At the AM05 level, gallium monoarsenide (GaAs) shows a bulk modulus of 68 GPa. Experiment gives it a bulk modulus of 74.8 GPa (zincblende). According to DFT-PBEsol, TaMoN2 [P-6m2] has a theoretical density of 12.28 g cm⁻³, a ⟨d_NN⟩ of 2.192 Å, an a-axis lattice constant of 2.893 Å, a lattice constant c of 5.688 Å and a mean bond length between the Mo site and its 6 nearest neighbours of 2.190 Å. According to DFT-PBE, alpha-aluminum(III) oxide [R-3c, #167] (remark: doubtful: it includes the strain energy of another functional's geometry) has an enthalpy of formation of -2.94 eV atom⁻¹. When it is measured, the formation enthalpy is -399.09 kcal/mol, or -3.4612 eV/atom (corundum (α), 298 K). At the revPBE level, SnReS2Se2 [P3m1, #156] shows a magnetic moment of 0.15 μB per atom. At the DFT-PBEsol level, CdHg2Te3 [P3m1, #156] (remark: doubtful) shows a theoretical density of 7.157 g cm⁻³. According to PBE+U, NaFeF3 [Cmcm] (spins ferromagnetic) has a magnetic moment of 0.80 μB per atom. At the r2SCAN+rVV10 level, WV3SeTe7 [Pm, #6] (-1% equibiaxial strain in (001)) shows a calculated bandgap of 0.00 eV. According to HSEsol, ErTlSeTe [R3m, #160] has a calculated bandgap of 0.00 eV. At the SevenNet-l3i5 (machine-learned potential) level, TlInSSe [R3m, #160] shows a Hill shear modulus of 17.50 GPa, an E_Hill of 46.20 GPa, an elastic stiffness constant C11 of 66.60 GPa, an elastic stiffness constant C12 of 33.40 GPa, an elastic stiffness constant C13 of 30.16 GPa and an elastic stiffness constant C33 of 65.32 GPa. At the DFT-PBEsol level, TaGa3 [I4/mmm, #139] shows a calculated bandgap of 0.00 eV. At the SevenNet-0 (machine-learned potential) level, In2GaAlSe6 [Cm, #8] shows an atomic volume of 25.3 Å³/atom. According to DFT-PBEsol, TaSe4 [P4/mcc, #124] has an enthalpy of formation of -0.54 eV atom⁻¹.